DFT results

Ta3TeSe5 (space group P3m1) was studied in r2SCAN+rVV10, where its intraband plasma frequency maximised over crystal directions equals 4.95 eV and its average basal-plane plasma frequency ωpl equals 4.95 eV. hexagonal BaAuSi (space group P6₃/mmc) was studied in r2SCAN+rVV10, where its intraband plasma frequency maximised over crystal directions equals 5.56 eV and its ħω_p,max − ħω_p,min equals 3.92 eV. Within r2SCAN+rVV10, hexagonal SrAgGe (space group P6₃/mmc) is found to have an intraband plasma frequency maximised over crystal directions of 4.70 eV and a ħω_p,max − ħω_p,min of 1.56 eV. Within r2SCAN+rVV10, AlB2-type BaGa₂ is found to have an intraband plasma frequency maximised over crystal directions of 3.44 eV and a ħω_p,max − ħω_p,min of 1.65 eV.